Simulation summary

r²SCAN run on Zn3InAlO6 (R3m, #160), +1% biaxial strain in the (0001) plane finished: strain energy = 1.845 meV/atom, average of the two in-plane principal stresses (tension taken as positive) = 2.673 GPa
PET-OMat-S (machine-learned potential) run on titanium monosilicide (Cmmm, #65), +3% biaxial strain in the (100) plane, other dimensions held finished: strain energy = 22.13 meV/atom, average of the two in-plane principal stresses (tension taken as positive) = 7.551 GPa
MACE-MPA-0 (machine-learned potential) run on Ti3Cr2N5 (C2/m, #12), +0.8% biaxial strain in the (010) plane finished: strain energy = 1.744 meV/atom, average of the two in-plane principal stresses (tension taken as positive) = 3.749 GPa
PET-OMAD-S+D3(BJ) (machine-learned potential) run on SiGe5N8 (Pm, #6), -3% biaxial strain in the (010) plane finished: strain energy = 28.14 meV/atom, average of the two in-plane principal stresses (tension taken as positive) = -12.69 GPa
GGA-PBEsol run on BaPb2Sn3O9 (P4/mmm, #123), +3% uniaxial strain along [110] finished: strain energy = 7.903 meV/atom, σ (uniaxial, tension positive) = 6.344 GPa
PBE+D3(BJ) run on wurtzite gallium arsenide (P63mc, #186), +1.2% biaxial strain in the (0001) plane finished: strain energy = 3.306 meV/atom, average of the two in-plane principal stresses (tension taken as positive) = 1.870 GPa
GGA-PBE run on MgCu2 (I4/mmm), +1.5% uniaxial strain along [100] (remark: doubtful) finished: strain energy = -0.556 meV/atom
GGA-PBEsol run on Al5BN6 (R3, #146), +2.4% uniaxial strain along [0001] finished: strain energy = 5.631 meV/atom, σ (uniaxial, tension positive) = 8.081 GPa
LDA run on graphite (carbon) (P63/mmc, #194), +1% biaxial strain in the (0001) plane finished: strain energy = 6.535 meV/atom, average of the two in-plane principal stresses (tension taken as positive) = 12.54 GPa
Stillinger-Weber (force field) run on Zn7S4Se3 (R3m, #160), +1.6% biaxial strain in the (0001) plane finished: strain energy = 4.467 meV/atom, average of the two in-plane principal stresses (tension taken as positive) = 2.097 GPa
LAK run on 2H-SiC (P63mc), +0.75% biaxial strain in the (0001) plane finished: strain energy = 2.187 meV/atom, average of the two in-plane principal stresses (tension taken as positive) = 4.558 GPa
GGA-PBEsol run on strontium aluminum niobate (P4/mmm, #123), +1.5% uniaxial strain along [100], other dimensions held finished: strain energy = 2.681 meV/atom, σ (uniaxial, tension positive) = 4.947 GPa
MACE-MPA-0 (machine-learned potential) run on SrHfO3 (Cmcm), +0.5% uniaxial strain along [100] finished: strain energy = 0.274 meV/atom, σ (uniaxial, tension positive) = 1.256 GPa
PET-MAD-S 1.6 (machine-learned potential) run on B3PAs2 (Imm2, #44), +1.6% biaxial strain in the (100) plane finished: strain energy = 7.272 meV/atom, average of the two in-plane principal stresses (tension taken as positive) = 5.467 GPa
PET-OMAD-S (machine-learned potential) run on C54 titanium disilicide, -2% uniaxial strain along [001] finished: strain energy = 6.539 meV/atom, σ (uniaxial, tension positive) = -7.828 GPa
GGA-PBEsol run on Cd2Zn2S3Se (P3m1), +1.5% biaxial strain in the (0001) plane finished: strain energy = 2.891 meV/atom, average of the two in-plane principal stresses (tension taken as positive) = 1.512 GPa